Computed values

With r2SCAN+rVV10//rev-vdW-DF2, we obtain for the reaction Ru(CH3)Cp(CO)2* → Ru(CH2)Cp(CO)2* + H* on Ru(0001) precovered with 6.3 CH3 per nm² (1.59 nm² surface supercell) (remark: the same calculation in rev-vdW-DF2 missed its lab check on clean surfaces' barriers; the layer rearranges into a higher form than its reference, and a lower one may exist; the barrier may be too high, as the path starts above the reactants' lowest state; the search may have missed a lower arrangement of the layer) a reaction barrier measured from the adsorbed reactant of 0.70 eV.
Calculations on CHCN* → CH* + CN* on Hf/N-terminated HfN(100) with optB88-vdW//rev-vdW-DF2 (remark: the same calculation in rev-vdW-DF2 missed its lab check; the barrier may be too low, as DFT didn't follow the whole path) yield a reaction barrier measured from the adsorbed reactant of 2.46 eV.
With rev-vdW-DF2, we obtain for H loss from C<sub>6</sub>H<sub>6</sub>* to give H* and cyclic CCHCHCHCHCH* on Ir(100) (remark: this method missed its lab check) a reaction barrier measured from the adsorbed reactant of 1.35 eV and an apparent activation barrier, referenced to the gas-phase reactant of -1.76 eV.
With rev-vdW-DF2, we obtain for the reaction Ti(cyclo[CCHCHCHCH])Cl3* → TiCl3* + cyclo[CCHCHCHCH]* on Si/Ti-terminated C54-TiSi2(131) (axes a < b < c) (remark: this method missed its lab check; an adsorbate's ring lies on the surface, and has nearly left its metal; close to its periodic image, so may depend on the cell's size; the saddle has no imaginary mode on a rigid slab; the barrier may be too low, as DFT didn't follow the whole path; the saddle is mainly another motion than the bond's breaking) a reaction barrier measured from the adsorbed reactant of 1.08 eV.
Calculations on Al(C<sub>2</sub>H<sub>5</sub>)<sub>2</sub>Cl* → Al(C<sub>2</sub>H<sub>5</sub>)Cl* + C<sub>2</sub>H<sub>5</sub>* on Al-terminated NiAl(100) with optB88-vdW//rev-vdW-DF2 (remark: the same calculation in rev-vdW-DF2 missed its lab check) yield a reaction barrier measured from the adsorbed reactant of 0.20 eV and an apparent activation barrier, referenced to the gas-phase reactant of -1.94 eV.
With r2SCAN+rVV10//rev-vdW-DF2, we obtain for CH<sub>2</sub>C(O)CHC(ads) → CH<sub>2</sub>CCHC(ads) + O(ads) on Al-terminated Ni<sub>2</sub>Al<sub>3</sub>(10-11) (remark: the same calculation in rev-vdW-DF2 missed its lab check) a reaction barrier measured from the adsorbed reactant of 1.47 eV.
Calculations on the reaction AlI3* → AlI2* + I* on Al-terminated θ-CuAl2(001) precovered with 15.7 Al per nm² (1.46 nm² surface supercell) with r2SCAN+rVV10//rev-vdW-DF2 (remark: the same calculation in rev-vdW-DF2 missed its lab check on clean surfaces' barriers; an adsorbed state may be short-lived) yield a reaction barrier measured from the adsorbed reactant of 0.11 eV.
Calculations on the dissociation of adsorbed AlHF into adsorbed AlF and H on the Al/Ru-terminated RuAl(110) surface with rev-vdW-DF2 (remark: this method missed its lab check; the top lies below the separated reactants or products) yield a reaction barrier measured from the adsorbed reactant of 0.03 eV.
With RPBE//rev-vdW-DF2, we obtain for the reaction HfCpCl2* → HfCl2* + (Cp)* on Si-terminated HfSi(210) (axes b < c < a) (remark: DFT didn't follow the whole path) a reaction barrier measured from the adsorbed reactant of 1.54 eV.
Calculations on the elementary step cyclo[C(CH<sub>3</sub>)(SiH<sub>2</sub>)CHCHCHCH]* → (MeCp)* + SiH<sub>2</sub>* on Si-terminated (021) ZrSi<sub>2</sub> in the c < a < b axis convention with r2SCAN+rVV10//rev-vdW-DF2 (remark: the same calculation in rev-vdW-DF2 missed its lab check) yield a reaction barrier measured from the adsorbed reactant of 0.79 eV.
Calculations on the reaction CCHCHCHCCHCHC* → CHCHCCHCHC* + CHC* on Pt(111) with RPBE//rev-vdW-DF2 yield a reaction barrier measured from the adsorbed reactant of 1.17 eV.
With rev-vdW-DF2, we obtain for the reaction HCOOH* → HCO* + OH* on Mo(321) precovered with 10.8 F per nm² (1.11 nm² cell) (remark: this method missed its lab check on clean surfaces' barriers) a reaction barrier measured from the adsorbed reactant of 0.41 eV and a transition-state energy relative to that on the clean surface, both referenced to the gas phase of 1.29 eV.
Calculations on the reaction Al(C2H5)2(MeCp)* → Al(C2H5)2* + (MeCp)* on Al-terminated D023-ZrAl3(110) with rev-vdW-DF2 (remark: this method missed its lab check; a reactant or product has no intact minimum) yield a reaction barrier measured from the adsorbed reactant of 0.24 eV and an apparent activation barrier, referenced to the gas-phase reactant of -0.97 eV.
Calculations on the reaction Co(CH3CH(CH2)NC(CH3)NCH(CH3)CH3)* → Co* + CH3CH(CH2)NC(CH3)NCH(CH3)CH3* on Co/Si-terminated CoSi(100) precovered with 15.4 Si per nm² (1.56 nm² surface supercell) with RPBE//rev-vdW-DF2 (remark: the surface itself rearranges; the layer rearranges into a higher form than its reference, and a lower one may exist; the layer is metastable) yield a reaction barrier measured from the adsorbed reactant of 1.18 eV.
With r2SCAN+rVV10//rev-vdW-DF2, we obtain for CH<sub>2</sub>CNCCH* → CHCN* + CH<sub>2</sub>C* on Co/Si-terminated CoSi<sub>2</sub>(110) (remark: the same calculation in rev-vdW-DF2 missed its lab check; the barrier may be far too high, as the path may not begin at the reactant's lowest pose) a reaction barrier measured from the adsorbed reactant of 1.62 eV and an apparent activation barrier, referenced to the gas-phase reactant of -3.04 eV.
Calculations on H<sub>2</sub>O* → OH* + H* on acac-precovered Rh(211) (1.7 acac/nm²) (1.78 nm² cell, acac: acetylacetonate) with RPBE//rev-vdW-DF2 yield a reaction barrier measured from the adsorbed reactant of 1.08 eV and a reverse E<sub>a</sub> relative to isolated adsorbed products of 1.23 eV.
With r2SCAN+rVV10//rev-vdW-DF2, we obtain for MoNBr<sub>3</sub>* → MoNBr<sub>2</sub>* + Br* on the Mo/N-terminated β-Mo<sub>2</sub>N(001) surface (remark: the same calculation in rev-vdW-DF2 missed its lab check) a reaction barrier measured from the adsorbed reactant of 0.03 eV.
With RPBE//rev-vdW-DF2, we obtain for the dissociation of adsorbed CHNH<sub>2</sub> into adsorbed CNH<sub>2</sub> and H on Mo/Si-terminated tetragonal MoSi<sub>2</sub>(110) a reaction barrier measured from the adsorbed reactant of 0.62 eV.
Calculations on the dissociation of adsorbed IrCl(CO)<sub>3</sub> into adsorbed Ir(CO)<sub>3</sub> and adsorbed Cl on the Si-terminated (011) surface of IrSi (b < a < c setting) precovered with 7.6 I per nm² (1.57 nm² surface supercell) with rev-vdW-DF2 (remark: this method missed its lab check on clean surfaces' barriers; the saddle has no imaginary mode on a rigid slab; the layer rearranges into a higher form than its reference, and a lower one may exist) yield a reaction barrier measured from the adsorbed reactant of 2.23 eV and an apparent activation barrier, referenced to the gas-phase reactant of 1.65 eV.
Calculations on the reaction Ti(CH3CH(CH3)O)2N* → Ti(CH3CH(CH3)O)N* + CH3CH(CH3)O* on N/Ti-terminated TiN(100) with rev-vdW-DF2 (remark: this method missed its lab check) yield a reaction barrier measured from the adsorbed reactant of 1.74 eV.
Calculations on SiH<sub>2</sub>I<sub>2</sub>* → SiHI<sub>2</sub>* + H* on Br-precovered, Si-terminated Mo<sub>3</sub>Si(110) (7.4 Br/nm²) (1.35 nm² surface supercell) with RPBE//rev-vdW-DF2 (remark: the layer rearranges into a higher form than its reference, and a lower one may exist; only an estimate, as no saddle converged; the reactant is unbound in this method, so this means little) yield a reaction barrier measured from the adsorbed reactant of 2.05 eV.